We ran r2SCAN meta-GGA on CaCuZnGe2 (I-4m2) and found that its electrons per atom (filled shells, Ge 4p) is 3.7 and its band centre from the Fermi level (filled shells, Ge 4p) is -3.24 eV. When barium cuprate (BaCuO2) (Cmcm) is calculated with r2SCAN meta-GGA, the electrons per atom (filled shells, Ba 5p) is 5.9, the band centre from the valence band top (filled shells, Ba 5p) is -11.84 eV, the electrons per atom (filled shells, Cu 3d) is 9.3, the band centre from the valence band top (filled shells, Cu 3d) is -2.85 eV, the electrons per atom (filled shells, O 2p) is 5.2 and the band centre from the valence band top (filled shells, O 2p) is -2.98 eV. We ran r2SCAN meta-GGA on Ir4La2MgP3 (P-4m2) and found that its electrons per atom (filled shells, La 5d) is 2.3, its band centre from the Fermi level (filled shells, La 5d) is -3.37 eV, its electrons per atom (filled shells, La 4f) is 0.2, its band centre from the Fermi level (filled shells, La 4f) is -2.25 eV, its electrons per atom (filled shells, Ir 5d) is 8.0 and its band centre from the Fermi level (filled shells, Ir 5d) is -3.36 eV. When LaNiRhSbSn (P4/nmm) is calculated with r2SCAN meta-GGA, the electrons per atom (filled shells, Rh 4d) is 8.4, the band centre from the Fermi level (filled shells, Rh 4d) is -2.46 eV, the electrons per atom (filled shells, Sn 5s) is 1.3, the band centre from the Fermi level (filled shells, Sn 5s) is -7.94 eV, the electrons per atom (filled shells, Sn 5p) is 2.7 and the band centre from the Fermi level (filled shells, Sn 5p) is -2.93 eV. We ran r2SCAN meta-GGA on AgAl2Fe (P4/mmm) and found that its electrons per atom (filled shells, Fe 3d) is 7.1, its band centre from the Fermi level (filled shells, Fe 3d) is -2.03 eV, its electrons per atom (filled shells, Ag 4d) is 9.7, its band centre from the Fermi level (filled shells, Ag 4d) is -6.17 eV, its electrons per atom (filled shells, Al 3p) is 2.4 and its band centre from the Fermi level (filled shells, Al 3p) is -4.30 eV. When berryite (Ag2Bi7Cu3Pb3S16) is calculated with r2SCAN meta-GGA, the electrons per atom (filled shells, Ag 4d) is 9.8, the band centre from the valence band top (filled shells, Ag 4d) is -3.86 eV, the electrons per atom (filled shells, Pb 6s) is 1.9, the band centre from the valence band top (filled shells, Pb 6s) is -7.99 eV, the electrons per atom (filled shells, Pb 6p) is 1.5 and the electrons per atom (filled shells, Bi 6s) is 2.0. We ran r²SCAN+rVV10 on ordered KBr0.625Cl0.375 (R-3m) and found that its electrons per atom (filled shells, K 3p) is 6.0, its band centre from the valence band top (filled shells, K 3p) is -11.37 eV, its electrons per atom (filled shells, Br 4p) is 5.8, its band centre from the valence band top (filled shells, Br 4p) is -0.47 eV, its electrons per atom (filled shells, Cl 3p) is 5.8 and its band centre from the valence band top (filled shells, Cl 3p) is -0.94 eV. When CuVZn3 (C2/m) is calculated with r2SCAN meta-GGA, the electrons per atom (filled shells, V 3d) is 4.2, the band centre from the Fermi level (filled shells, V 3d) is -1.45 eV, the electrons per atom (filled shells, Cu 3d) is 9.8, the band centre from the Fermi level (filled shells, Cu 3d) is -3.42 eV, the electrons per atom (filled shells, Zn 3d) is 10 and the band centre from the Fermi level (filled shells, Zn 3d) is -7.74 eV. When AuIn4Sr (Cmcm) is calculated with r2SCAN meta-GGA, the electrons per atom (filled shells, Au 5d) is 9.6, the band centre from the Fermi level (filled shells, Au 5d) is -5.34 eV, the electrons per atom (filled shells, In 5s) is 1.3, the band centre from the Fermi level (filled shells, In 5s) is -5.40 eV, the electrons per atom (filled shells, In 5p) is 2.2 and the band centre from the Fermi level (filled shells, In 5p) is -3.10 eV. We ran r2SCAN meta-GGA on Ca3TaAs3O (Pnma) and found that its electrons per atom (filled shells, Ta 5d) is 3.5, its band centre from the valence band top (filled shells, Ta 5d) is -2.76 eV, its electrons per atom (filled shells, As 4s) is 1.7, its band centre from the valence band top (filled shells, As 4s) is -9.66 eV, its electrons per atom (filled shells, As 4p) is 4.5 and its band centre from the valence band top (filled shells, As 4p) is -1.48 eV. When C14H10O4Sn (P-1) is calculated with r²SCAN+rVV10, the electrons per atom (filled shells, Sn 5s) is 1.7, the band centre from the valence band top (filled shells, Sn 5s) is -3.70 eV, the electrons per atom (filled shells, Sn 5p) is 1.2, the band centre from the valence band top (filled shells, Sn 5p) is -3.02 eV, the electrons per atom (filled shells, H 1s) is 0.7 and the band centre from the valence band top (filled shells, H 1s) is -5.82 eV. When LaO12Ti4Y3 (Pm) is calculated with r²SCAN+U, the electrons per atom (filled shells, La 5d) is 1.2, the band centre from the valence band top (filled shells, La 5d) is -5.43 eV, the electrons per atom (filled shells, La 4f) is 0.3, the band centre from the valence band top (filled shells, La 4f) is -4.17 eV, the electrons per atom (filled shells, Y 4d) is 1.2 and the band centre from the valence band top (filled shells, Y 4d) is -5.44 eV. We ran r2SCAN meta-GGA on Zr6RhGa2 (P-62m) and found that its electrons per atom (filled shells, Ga 4p) is 2.4 and its band centre from the Fermi level (filled shells, Ga 4p) is -2.00 eV. We ran r²SCAN+rVV10 on CuKMnTe3 (P21/m) and found that its electrons per atom (filled shells, K 3p) is 6.0, its band centre from the Fermi level (filled shells, K 3p) is -14.53 eV, its electrons per atom (filled shells, Cu 3d) is 9.8, its band centre from the Fermi level (filled shells, Cu 3d) is -2.61 eV, its electrons per atom (filled shells, Mn 3d) is 5.5 and its band centre from the Fermi level (filled shells, Mn 3d) is -3.53 eV. We ran r²SCAN+rVV10 on Ga2SSeTe (Cc) and found that its electrons per atom (filled shells, Ga 4s) is 1.1, its band centre from the valence band top (filled shells, Ga 4s) is -7.91 eV, its electrons per atom (filled shells, Ga 4p) is 1.7, its electrons per atom (filled shells, Te 5s) is 1.7, its band centre from the valence band top (filled shells, Te 5s) is -10.79 eV and its electrons per atom (filled shells, Te 5p) is 4.3. When C22H24N2O6 (P-1) is calculated with r²SCAN+rVV10, the electrons per atom (filled shells, C 2p) is 2.7, the band centre from the valence band top (filled shells, C 2p) is -5.24 eV, the electrons per atom (filled shells, H 1s) is 0.7, the band centre from the valence band top (filled shells, H 1s) is -5.22 eV, the electrons per atom (filled shells, O 2p) is 4.6 and the band centre from the valence band top (filled shells, O 2p) is -4.35 eV.